Computed values

TiTaNbAl$_5$ (P4/mmm)
functional: PET-OMat-S (machine-learned potential)
bulk modulus B: 124 GPa

HfW2VC4 (P4/mmm)
functional: PBEsol
bulk modulus B: 335 GPa

Zr$_3$TiFe$_2$Al$_6$ (R3m)
functional: r²SCAN
remark: doubtful
bulk modulus B: 122 GPa

Ni10SnSb (C2/m)
functional: PBEsol
bulk modulus B: 204 GPa

LiCd2InS4 (I-42m)
functional: PBEsol
bulk modulus B: 48 GPa

Sr$_4$ZnS$_5$ (I4/mmm)
functional: PBEsol
bulk modulus B: 54 GPa

MgCd2ZnO4 (Imma)
functional: MACE-MPA-0 (machine-learned potential)
bulk modulus B: 139 GPa

Ta$_3$Nb$_3$Cd$_3$Ag (Amm2)
functional: PBEsol
bulk modulus B: 135 GPa

SrLaFe (Cmcm)
functional: MACE-MPA-0 (machine-learned potential)
bulk modulus B: 21 GPa

SrAg2Ga (R-3m)
functional: HSE06
bulk modulus B: 42 GPa

MgSi2O5 (Cmcm)
functional: PET-MAD-S 1.6 (machine-learned potential)
bulk modulus B: 187 GPa

ZnHg$_2$SeTe$_2$ (P3m1)
functional: Stillinger-Weber (force field)
bulk modulus B: 48 GPa

Ti3RePd2 (P4/mmm)
functional: HSE06
bulk modulus B: 184 GPa

V$_6$RuMo (P4/mmm)
functional: PBEsol
bulk modulus B: 231 GPa

GaAl2P2Sb (P3m1)
functional: PET-MAD-S 1.6 (machine-learned potential)
bulk modulus B: 68 GPa

Mo$_2$Ru$_3$Ni (P3m1)
functional: PBEsol
bulk modulus B: 293 GPa

Mg$_3$Sc$_2$O$_6$ (R3m)
functional: PBEsol
bulk modulus B: 140 GPa

CsKBi$_2$O$_4$ (C2)
functional: PBEsol
bulk modulus B: 22 GPa

NaCaLaH$_6$ (P3)
functional: PET-MAD-S 1.6 (machine-learned potential)
bulk modulus B: 38 GPa

SrFeCoSi2 (I-4m2)
functional: HSE06
bulk modulus B: 80 GPa

ScAg4Al (F-43m)
functional: HSE06
bulk modulus B: 93 GPa

Ta$_2$GeSi$_3$ (P4mm)
functional: PBEsol
bulk modulus B: 185 GPa

Al3GaS3Se3 (R3)
functional: PBEsol
bulk modulus B: 88 GPa

Cd$_6$ZnTe$_7$ (R3m)
functional: PET-OMat-S (machine-learned potential)
bulk modulus B: 35 GPa